Calculated properties

Formula  Symmetry  Case  observed  Theory  Remark  Result
VNiGa  I4mm  -  -  MACE-MPA-0 (machine-learned potential)  -  volume 12.7 Å³/atom
Sr2IrNi  R3m  -  -  r²SCAN+D3(BJ)  -  lowest optical phonon at the zone centre (negative if imaginary) 80.18 cm⁻¹
SrTa2O6  C2/m, no. 12  [100]–[010] shear strain: +1.2%  unstrained SrTa2O6 (phase not stated): band gap = 4.4 eV (powder)  PBEsol  -  calculated band gap 4.14 eV
WCuAl  Imma, no. 74  -  -  r2SCAN  -  density 11.39 g/cm³; mean distance to the nearest neighbour 2.533 Å; lattice constant a 4.776 Å; lattice constant b 4.955 Å; lattice constant c 6.760 Å; mean distance from the W site to its 16 nearest neighbours 2.868 Å
ordered Sn0.25Ge0.625Si0.125  P3m1, no. 156  -  -  LDA  without LO-TO splitting  top optical phonon 380 cm-1
beta-Y2Si2O7  C2/m  -0.75% biaxial strain in the (100) plane  unstrained Y2Si2O7 (phase not stated): refractive index = 1.744 (at 589 nm, greatest principal value)  HSE06+BSE  -  refractive index at 589 nm with excitons 1.851
ordered Cd0.6Hg0.4S  R3m, no. 160  [0001] axis strained uniaxially by -2%  -  PBEsol  -  lowest optical phonon at the zone centre (negative if imaginary) 20.68 cm⁻¹
Ru5Pt3  P-6m2, no. 187  -  -  LDA  -  density of states within about 0.2 eV of the Fermi level 1.109 states/eV per atom
Y2Ag2Te  P-6m2, no. 187  -  -  r2SCAN  without LO-TO splitting  top optical phonon 212 cm-1
Al3P2N  I-4m2, no. 119  -  -  PET-OMat-S (machine-learned potential)  -  energy of formation -0.68 eV/atom
Ba2Sb  Fm-3m, no. 225  using the Ba2As cell parameters  -  r2SCAN  -  mean distance to the nearest neighbour 3.399 Å; mean distance from the Sb site to its 8 nearest neighbours 3.399 Å
HfSi2GeO8  Cmm2, no. 35  -  -  SevenNet-l3i5 (machine-learned potential)  -  lowest optical phonon at the zone centre (negative if imaginary) 110.3 cm⁻¹
Li2PbBr4  C2/m  -  -  TM  doubtful: it relaxed to a cell whose proportions differ from the given one's by over 8%  hole mass (harmonic mean over directions) 0.838 m_e
TiSi4C5  I-4m2, no. 119  -  -  GFN1-xTB (tight binding)  -  volume 11.3 Å³/atom
Ru2Ga3  I4/mmm, no. 139  [100] axis strained uniaxially by -0.75%  -  r2SCAN  -  volume 13.7 Å³/atom
AgGaI4  I-4  -  -  MACE-MPA-0 (machine-learned potential)  -  lowest optical phonon at the zone centre (negative if imaginary) 23.68 cm⁻¹